Computed values

O vacancy close to the o-Hf0.5Zr0.5O2(100)/a-Al2O3 heterointerface, 4.2 Å deep in the a-Al2O3 layer measured from interface 1, bonded to 3 Al by r²SCAN (remark: one site in one model; not converged with the cell's size; a lower structure may be missing; the same calculation in HSE06 missed its lab check) → transition level above valence band of orthorhombic Hf0.5Zr0.5O2 (+2/0) 3.00 eV